Calculated properties

According to r²SCAN+rVV10, Ba2CaI2O2 (I4/mmm) has a net magnetic moment of 0.00 μB per atom.
At the r²SCAN level, AsNbNi6 (Pm-3m) shows a net magnetic moment of 0.00 μB per atom.
According to r²SCAN, MoGe2 (P6222) has a net magnetic moment of 0.00 μB per atom.
According to r²SCAN, Ag7Ga8RuS12Te4 (P1) has a net magnetic moment of 0.00 μB per atom.
At the r²SCAN level, Ba5SrMg2Si4O16 (C2/m) shows a net magnetic moment of 0.00 μB per atom.
According to r²SCAN+rVV10, Bi16CrMoSb14Te48 (Cm) has a net magnetic moment of 0.00 μB per atom.
According to r²SCAN+rVV10, ordered AlSb0.5As0.5 (Pmc21) has a net magnetic moment of 0.00 μB per atom.
According to r²SCAN, Ti5Os8Ge3 (Pm-3m) has a net magnetic moment of 0.00 μB per atom.
At the r²SCAN level, Zr19Te20 (Pm) shows a net magnetic moment of 0.00 μB per atom.
According to r²SCAN, Sn4V16O47Se (P1) has a net magnetic moment of 0.00 μB per atom.
According to HSE06, CRu3Zr (Pm-3m) has a net magnetic moment of 0.00 μB per atom.
According to HSE06+D3, Cu3H4NS8W2 (R3m) has a net magnetic moment of 0.00 μB per atom.